DFT results

Task: estimate the DFT (r2SCAN) result for AgIn3As2S2 [P-4m2] (at 4.5 GPa).
Answer: calculated smallest direct gap 0.373 eV

Q: What does DFT (PBEsol) give for B2NP [P-4m2, No. 115] ((001) biaxial strain, ε = +0.8%)?
A: The calculated smallest direct gap is 0.284 eV.

Q: What does DFT (LDA) give for NaGeP [R3m, No. 160]?
A: The electron effective mass is 0.27 electron masses.

Q: What does DFT (r2SCAN) give for Pt5Cd [Cmmm]?
A: The volume is 15.8 Å³ per atom.